formula; space group; system; theory; resistivity ρ at 300 K [uOhm cm]
Ga2AlN2P; #156; ε_biax = +1% in the (11-20) plane; GGA-PBEsol; 41
Pd7Sn; #225; -; GGA-PBEsol; 21